First-principles data

diffusion of the pair of substitutional S and a vacancy on Al sites along the Σ5 (310)[001] symmetric tilt grain boundary in CsCl-type NiAl / PBEsol (remark: not checked against measurements; the defect's lowest form includes an antisite, and might come apart) / ΔE_seg (reference: same defect in bulk NiAl, negative = segregation favored): -1.59 eV